Simulation summary

LDA predicts that Sn2GeZnO4 in Pm has an energy of mixing from Sn3ZnO4 and Ge3ZnO4 in the Pm structure of 6.525 meV/atom and a hole mass (harmonic mean over directions) of 0.615 m_e.